{"compound": "CrB-type ThCo", "method": "PBEsol", "total magnetic moment per atom [μB/atom]": 0.00}
{"compound": "KBa4Zn2Al3Bi", "space_group": "P-6m2", "method": "BEEF-vdW", "V/N [Å^3/atom]": 32.5}
{"compound": "CaPtP", "space_group": "P-6m2", "method": "r2SCAN, for the best-conducting or the mean polarisation", "photon energy for an interband contribution of 1 to the imaginary permittivity (light polarized along the best-conducting direction or polarization-averaged) [eV]": 0.94, "ħω_p of the lowest plasmon (most conductive polarisation or polarisation average) [eV]": 14.60}
{"compound": "rhombohedral GeSb2Te4", "method": "r2SCAN+rVV10", "total magnetic moment per atom [μB/atom]": 0.00}